DFT results

Compound, Symmetry, Functional, Density [g/cm³], Energy above competing phases [meV/atom], Cohesive energy [eV/atom]
Sc₂Ge₂Te₅, No. 166, r2SCAN+rVV10, 5.44, 84, 3.98